With HSE06, we obtain for the point defect Na_C in cubic diamond (carbon) (charge 0, spin 3/2, about Td symmetry, nucleus: Na with 12 C at 1.90 to 2.57 Å, part of the defect, 1.9 Å from the atom with the most spin) a quadrupole coupling eQVzz/h of ²³Na of 0.00 MHz, a net spin on the atom (in its Voronoi cell) of 0.155 electrons, a net s spin on the atom (in its PAW sphere) of -0.015 electrons and a net p spin on the atom (in its PAW sphere) of 0.127 electrons.
With HSE06, we obtain for Ga on Mg's site next to Na on Mg's site in MgO (Fm-3m) (charge -1, spin 1/2, about C2v symmetry, nucleus: Na with 6 O at 2.21 to 2.23 Å, part of the defect, 2.89 Å from the atom with the most spin) (remark: this charge is never the stable one) a quadrupole coupling eQVzz/h of ²³Na of 0.48 MHz and a net spin on the atom (in its Voronoi cell) of 0.001 electrons.